First-principles data

[DFT-PBE] CdPbO2 [P4mm]: average electron effective mass = 0.71 m0